2H-tungsten diselenide, pair made of a Se vacancy and a P substitutional on Se (V_Se–P_Se), 2H polytype, at the measured lattice, charge -1, atom: W with 1 P at 2.42 Å and 4 Se at 2.51 to 2.53 Å, 2.4 Å from the defect | PBEsol ΔSCF on r2SCAN geometries (remark: such values missed their lab check, which had only other elements) | W 4f core-level shift relative to the perfect crystal -0.56 eV